WC run on Au₃NbSSe₂Te (Cm) (remark: doubtful: it includes the strain energy of another functional's geometry) finished: energy of mixing ΔE_mix (reference states: Au₃NbSe₃Te and Au₃NbS₃Te, both in space group R3m) = -2.126 meV/atom